Calculations on Sr3Sb2P in P-62m (+2.4% shear strain between [1-100] and [11-20]) with GAM yield a calculated band gap of 0.00 eV. Calculations on Li1 Nb1 Os1 Sn1 in F4̄3m, no. 216 with DFT-HSE06 yield a volume of 15.6 Å³/atom. With MACE-MPA-0 (machine-learned potential), we obtain for Ta5NbS8 in Pm (at 3 GPa) a volume of 18.8 Å³/atom. Calculations on Bi1 Cl6 Li2 Tl1 in R3̄, no. 148 (external pressure of 0.5 GPa) with SevenNet-0 (machine-learned potential) yield a volume of 29.0 Å³/atom. With BLYP, we obtain for Ga1 N2 Ni1 Ti4 in P6̄m2, no. 187 a density of states within about 0.2 eV of the Fermi level of 0.753 states/eV per atom. With rVV10, we obtain for ordered Zn₀.₂₅Hg₀.₇₅P₂ in C2/m, no. 12 (+0.75% equibiaxial strain in (100)) (remark: doubtful: a label or description may not fit the structure that was computed) a density of states within about 0.4 eV of the Fermi level of 0.176 states/eV per atom, an energy relative to the unstrained cell of 0.512 meV/atom and a mean in-plane stress, positive in tension of 0.553 GPa. Calculations on Al2 Fe7 in P3̄m1, no. 164 (external pressure of 10 GPa) with WC yield a net magnetic moment of 1.36 μB/atom. With rVV10, we obtain for C4 O1 S5 in Pc, no. 7 (external pressure of 4 GPa) a hole mass (harmonic mean over directions) of 1.461 m_e. With DFT-r2SCAN, we obtain for Cd1 Pb4 Se3 Te2 in Cm, no. 8 a volume of 31.0 Å³/atom. Calculations on Fe1 Lu1 N1 S1 in P4/mmm, no. 123 with OFR2 (remark: not the ground state) yield a net magnetic moment of 0.81 μB/atom. With DFT-r2SCAN, we obtain for Al7Sb5As2 in R3m (-1% biaxial strain in the (0001) plane) a mean electron effective mass of 0.22 m_e. With MACE-MPA-0 (machine-learned potential), we obtain for Al3 Ru1 Ta2 in P6₃/mmc, no. 194 a volume of 15.5 Å³/atom. Calculations on ordered Cd₀.₂Hg₀.₆Mg₀.₂Se in Imm2, no. 44 with DFT-r2SCAN yield a calculated band gap of 0.28 eV. Calculations on Sr2Pd3CuBi4 in P-4m2 with HISS yield a density of states within about 0.2 eV of the Fermi level of 0.377 states/eV per atom. With rev-vdW-DF2, we obtain for carbon dioxide in Fm3̄m, no. 225 (external pressure of 4 GPa) a density of states within about 0.2 eV of the Fermi level of 0.680 states/eV per atom, a mean Fermi velocity of 3.938 10⁵ m/s and an enthalpy relative to the P42/mnm structure of 3348 meV/atom. With SevenNet-l3i5 (machine-learned potential), we obtain for Co15 Mn1 in Pm3̄m, no. 221 a lowest optical phonon at the zone centre (negative if imaginary) of -69.66 cm⁻¹. With DFT-PBEsol, we obtain for As4 Ga5 N1 in Imm2, no. 44 a calculated band gap of 0.00 eV. With DFT-r2SCAN, we obtain for Sc4 Se1 Zr1 in C2/c, no. 15 a volume of 24.3 Å³/atom. With DFT-r2SCAN, we obtain for Ta2Mn3Al in P4/mmm (-3.6% biaxial strain in the (110) plane, other dimensions held) a net magnetic moment of 0.56 μB/atom. With HISS, we obtain for Au3 Co3 Sn2 in P4̄m2, no. 115 a net magnetic moment of 0.63 μB/atom. With mBEEF, we obtain for LaY2RhPd2Al3 in Amm2 a formation energy of -0.96 eV/atom. Calculations on ZrTiGe in P-62m with DFT-r2SCAN yield a volume of 18.7 Å³/atom. Calculations on Na2Mn3Cl8 in R-3m (spins up-up-down) with HSE06+BSE yield a binding energy of the lowest direct exciton of 1.283 eV and a refractive index at 589 nm with excitons of 1.764. Calculations on CrRh2 in I4/mmm with DFT-r2SCAN yield a volume of 13.0 Å³/atom.